When HNEtMe adsorbed on amorphous SiO2 with 4.1 OH per nm² (molecular adsorbate, areal density 0.69 nm⁻²) is calculated with r2SCAN+rVV10 (remark: one small patch, and a learned potential made the glass; the surface is metastable, as it has a lower form; at best metastable, as a reacted form is lower in r2SCAN+rVV10), the distortion energy of the surface on adsorption is 0.52 eV, the adsorbate preparation energy is 0.02 eV, the adsorbate-surface interaction energy E_int at the adsorbed geometry is -1.61 eV and the non-local van der Waals contribution to the adsorption energy is -0.35 eV.
When Si(100)-(2×1) with one Cl on each dimer atom and adsorbed ZrCl4 (molecular adsorbate, areal density 0.85 nm⁻²) is calculated with r2SCAN+rVV10, the distortion energy of the surface on adsorption is 0.00 eV, the adsorbate preparation energy is 0.01 eV, the adsorbate-surface interaction energy E_int at the adsorbed geometry is -0.35 eV, the non-local van der Waals contribution to the adsorption energy is -0.25 eV, the adsorption-induced change in zero-point energy is 0.01 eV and the maximum adsorbate vibrational wavenumber (harmonic approximation) is 423 1/cm.
We ran r2SCAN+rVV10 on SiH4 adsorbed on fluorinated anatase TiO2(001), with 4.7 terminal F per nm² (molecular adsorbate, areal density 0.78 nm⁻²) (remark: the real surface's reconstruction is left out) and found that its distortion energy of the surface on adsorption is 0.00 eV, its adsorbate preparation energy is 0.00 eV, its adsorbate-surface interaction energy E_int at the adsorbed geometry is -0.24 eV, its non-local van der Waals contribution to the adsorption energy is -0.14 eV, its adsorption-induced change in zero-point energy is 0.04 eV and its maximum adsorbate vibrational wavenumber (harmonic approximation) is 2256 1/cm.
We ran r2SCAN+rVV10 on (2,4-dimethylpentadienyl)(ethylcyclopentadienyl)ruthenium adsorbed on hydroxylated monoclinic HfO2(-111), with 2.3 terminal OH and 2.3 bridging OH per nm² (molecular adsorbate, areal density 0.76 nm⁻²) and found that its distortion energy of the surface on adsorption is 0.14 eV, its adsorbate preparation energy is 0.16 eV, its adsorbate-surface interaction energy E_int at the adsorbed geometry is -1.49 eV and its non-local van der Waals contribution to the adsorption energy is -0.77 eV.
We ran r2SCAN+rVV10 on MeSO3H adsorbed on bare TiN(100) (molecular adsorbate, areal density 0.86 nm⁻²) (remark: at best metastable, as a reacted form is lower in r2SCAN+rVV10) and found that its distortion energy of the surface on adsorption is 0.06 eV, its adsorbate preparation energy is 0.05 eV, its adsorbate-surface interaction energy E_int at the adsorbed geometry is -1.08 eV and its non-local van der Waals contribution to the adsorption energy is -0.37 eV.
When TaF5 adsorbate on a hydroxylated α-Al2O3(0001) surface with a bridging OH coverage of 15.3 per nm² (molecular adsorbate, areal density 0.73 nm⁻²) is calculated with r2SCAN+rVV10 (remark: a bond of the surface opens), the distortion energy of the surface on adsorption is 1.01 eV, the adsorbate preparation energy is 0.98 eV, the adsorbate-surface interaction energy E_int at the adsorbed geometry is -4.00 eV, the non-local van der Waals contribution to the adsorption energy is -0.35 eV, the adsorption-induced change in zero-point energy is 0.02 eV and the maximum adsorbate vibrational wavenumber (harmonic approximation) is 702 1/cm.
We ran r2SCAN+rVV10 on SiH2Cl2 on the clean Ta-terminated (0001) surface of θ-TaN (molecular adsorbate, areal density 1.12 nm⁻²) (remark: the surface is metastable, as it has a lower form; at best metastable, as a reacted form is lower in r2SCAN+rVV10) and found that its distortion energy of the surface on adsorption is 0.14 eV, its adsorbate preparation energy is 2.43 eV, its adsorbate-surface interaction energy E_int at the adsorbed geometry is -6.00 eV, its non-local van der Waals contribution to the adsorption energy is -0.43 eV, its adsorption-induced change in zero-point energy is -0.04 eV and its maximum adsorbate vibrational wavenumber (harmonic approximation) is 1565 1/cm.
When Zn(acac)2 adsorbate on a clean Cu(111) slab (molecular adsorbate, areal density 0.67 nm⁻²) is calculated with r2SCAN+rVV10, the distortion energy of the surface on adsorption is 0.21 eV, the adsorbate preparation energy is 1.72 eV, the adsorbate-surface interaction energy E_int at the adsorbed geometry is -3.76 eV and the non-local van der Waals contribution to the adsorption energy is -1.18 eV.